DFT results

[HSE06 hybrid DFT] 4H-silicon carbide (P6_3mc), N_C-H_i, C(k) site, total magnetization 1 μ_B (q = +1) and 0 μ_B (q = 0) (remark: one charge is never the lowest (negative U); such values missed their lab check): full width at half maximum of the emission band at 0 K for electron capture at charge +1 = 0.59 eV
[HSE06 hybrid DFT] β-silicon nitride (P6_3/m), Mg_Si-V_N, nitrogen site having 3 silicon neighbours, mean distance 1.73 Å, excess of spin-up over spin-down worth 0 μB at charge +1 and 1 μB at charge 0 (remark: one charge is never the lowest (negative U); such values missed their lab check): full width at half maximum of the emission band at 0 K for electron capture at charge +1 = 0.63 eV
[r2SCAN meta-GGA] monoclinic HfO2 (P21/c), C on O's site, on the O site with 3 Hf neighbours at a mean 2.08 Å, net spin 1 μB at charge +3 and 0 μB at charge +2 (remark: it has rearranged away from the named sites; one charge is never the lowest (negative U); the spin is unsure; the host also self-traps holes; such values missed their lab check): emission bandwidth at 0 K for hole capture by a center of charge +2 = 0.55 eV
[DD-r2SCAN] wurtzite gallium(III) nitride, point defect Mo_Ga, total spin moment of 1 μB in the +2 charge state and 2 μB in the +1 charge state (remark: such values missed their lab check): full width at half maximum of the emission band at 0 K for electron capture at charge +2 = 0.48 eV, emission bandwidth at 0 K for hole capture by a center of charge +1 = 0.47 eV